DFT results

We ran r2SCAN+rVV10 on HBr on amorphous Si₃N₄ bearing NH₂ and NH at 4.3 and 4.3 per nm², respectively (coverage 0.86 per nm², intact) (remark: one small patch, and a learned potential made the glass; the surface is metastable, as it has a lower form; at best metastable, as a reacted form is lower in r2SCAN+rVV10) and found that its net Bader charge on the adsorbate is -0.02 e and its vacuum level shift on adsorption is 0.06 eV.

When the first intermediate in the aqueous cleavage of the Si-N bond of Si(NHSiH3)3-NH2 (a cluster model of silicon nitride) by HO2⁻ (keeping its O-O bond) (3 further explicit waters, etchant at 1 mol/L, associative path; at this point: adduct) is calculated with ωB97M-V/SMD//B3LYP-D4, the Si-N Wiberg bond order (bond to the leaving group) is 0.69, the intrinsic atomic orbital charge on the central Si is 1.68 e, the intrinsic atomic orbital charge on the leaving N is -0.98 e and the Si-O Wiberg bond order (new bond) is 0.45.

We ran r2SCAN+rVV10 on acetone adsorbed on bare RuO2(110) (coverage 0.85 per nm², intact) (remark: the slab's magnetism is unchecked; the slab's magnetism is probably much exaggerated) and found that its net Bader charge on the adsorbate is 0.12 e, its work function change on adsorption is -1.23 eV and its magnitude of the adsorbate's Hirshfeld spin moment is 0.02 μB.

When diffusion of interstitial He in Mo (Im3̄m, cubic) (under 1 bar of He, as if the solution stayed dilute and no compound formed) is calculated with r2SCAN+rVV10 + harmonic transition-state theory on rescaled r2SCAN geometries and vibrations (remark: not checked against measurements; rough, as the barrier is comparable to kT), the log10 of the permeability in atoms/(m s) (100 °C) is -58.3, the log10 of the permeability in atoms/(m s) (400 °C) is -25.0 and the log10 of the permeability in atoms/(m s) (800 °C) is -9.6.